Bis(cyclopentadienyl)dimethylhafnium adsorbed on a full inhibitor layer of butanethiol (bound by BuSH → C4H9S* + ½ H2; 5.7 per nm²) on clean Ru(0001) (in-plane cell area 1.57 nm²) was studied in r2SCAN+rVV10, where its closest approach of the molecule's Hf to any inhibitor H atom equals 3.23 Å, its vertical distance of the precursor's Hf above the undisturbed layer's highest heavy atom equals 3.4 Å and its net QTAIM (Bader) charge of the adsorbed species equals 0.01 e.
The reaction [C4H9S]* + MoCl5 → Cl* + [C4H9S]MoCl4 at a full inhibitor layer of butanethiol (bound by BuSH + OH* → C4H9S* + H2O; 5.8 per nm²) on hydroxylated hexagonal La2O3(0001), with 10.0 OH per nm² (1.20 nm² cell) was studied in optB88-vdW//r2SCAN+rVV10 (remark: not checked against measurements; other bonds change too; the slab has a lower form; the surface has many forms, and lower ones may exist), where its reaction energy from the separated reactants to the adsorbed products equals -1.71 eV and its reaction energy including product desorption, relative to the separated reactants equals -0.72 eV.
Within optB88-vdW//r2SCAN+rVV10, the reaction [C6H6N]* + MoCl5 → Cl* + [C6H6N]MoCl4 at a full inhibitor layer of aniline (bound by aniline + OH* → C6H6N* + H2O; 4.9 per nm²), less one molecule per cell, on (0001) facet of wurtzite-type ZnO bearing 5.6 bridging hydroxyl (OH) groups per square nanometer (in-plane cell area 1.44 nm²) (remark: not checked against measurements; from a constrained structure, not a true saddle; the polar slab has an unscreened field; the reference layer relaxed to a lower form) is found to have a saddle-point energy relative to the isolated reactants of 0.59 eV.
H2 adsorbed on TiN(111), with a full layer of O in the places of the next N, and H on one O in three, carrying the product of O-H* + CoCp2 → O-Co(C5H5)* + CpH (in-plane cell area 0.93 nm²) was studied in r2SCAN+rVV10 (remark: the precursor's own reaction is doubtful), where its dipole moment change per cell upon adsorption (positive end outward = positive) equals -0.02 e Å, its work function change upon adsorption equals 0.04 eV, its zero-point vibrational energy correction to E_ads equals 0.06 eV and its ΔS_ads^harm at 250 °C, 1 bar equals -71 J/(mol K).
Within transition-state theory on r2SCAN+rVV10, the reaction MoOF3* + H2 → MoHOF2* + HF on amorphous HfO₂ (6.7 OH per nm²) that has undergone O-H* + MoOF₄ → O-MoOF₃* + HF (in-plane cell area 1.19 nm², pressure of the gas 10 Pa) (remark: not checked against measurements; one patch of a glass that a learned potential made; the precursor's own reaction is doubtful; with estimated vibrations) is found to have an Ea for desorption of the gaseous product (Arrhenius, 250 °C) of 0.56 eV, a base-10 logarithm of the Arrhenius A factor for release of the gaseous product from the surface, in s⁻¹, at 250 °C of 16.2 and a log10 of the first-order rate constant for desorption of the gaseous product in s⁻¹ at 250 °C of 10.8.
The reaction C4H12NSi* + H2 → C4H13NSi + H* at a full inhibitor layer of bis(dimethylamino)dimethylsilane (bound by SiMe2(NMe2)2 + H* → SiC4H12N* + C2H7N; 2.8 per nm²) on w-CoO(0001) with a bridging OH density of 5.7 × 10¹⁴ cm⁻² (Co native oxide model) (in-plane cell area 1.40 nm², pressure of the gas 10 Pa) was studied in transition-state theory on rev-vdW-DF2//r2SCAN+rVV10 (remark: r2SCAN+rVV10 missed its lab check on layers' densities and losses; a higher saddle may lie on the way; this method nearly closes the oxide's gap; with estimated vibrations), where its log₁₀ of the net reaction rate per surface site (s⁻¹) at 150 °C, side reactions ignored equals -22.8, its log₁₀ of the net reaction rate per surface site (s⁻¹) at 250 °C, side reactions ignored equals -17.9, its log₁₀ of the net reaction rate per surface site (s⁻¹) at 350 °C, side reactions ignored equals -14.6 and its log₁₀ of the net reaction rate per surface site (s⁻¹) at 450 °C, side reactions ignored equals -12.2.
Within transition-state theory on r2SCAN+rVV10, the reaction WCl4* + H2 → WHCl3* + HCl on SiOCH modeled as methylated amorphous SiO₂ with 2.8 Si-CH₃ and 1.4 OH groups per nm², following O-H* + WCl₅ → O-WCl₄* + HCl (in-plane cell area 1.45 nm², pressure of the gas 10 Pa) (remark: not checked against measurements; one patch of a glass that a learned potential made; the reference surface relaxed to a lower form; the slab may have a lower form) is found to have a log10 of the first-order rate constant for desorption of the gaseous product in s⁻¹ at 250 °C of 12.0 and a log10 of the reactive uptake coefficient at 250 °C of -11.9.
Within transition-state theory on HSE06-D3(BJ)//r2SCAN+rVV10, the reaction [C6H5N]H* + InMe3 → [C6H5N]InMe2* + CH4 (InMe3 = trimethylindium) at a full inhibitor layer of aniline (bound by aniline + OH* → C6H6N* + H2O; 4.5 per nm²), less one molecule per cell, on amorphous Al₂O₃ surface bearing 7.2 OH groups per nm² (in-plane cell area 1.11 nm², pressure of the gas 10 Pa) (remark: not checked against measurements; one patch of a glass that a learned potential made; the slab has a lower form; with estimated vibrations) is found to have an activation energy of the reaction from the adsorbed state, from the local Arrhenius slope at 250 °C of 1.53 eV, a log10 of the rate constant from the adsorbed state in s⁻¹ at 250 °C of -0.1, a lg(k_rev/s⁻¹), T = 250 °C of 0.2 and a log10 of the reactive uptake coefficient at 250 °C of -10.0.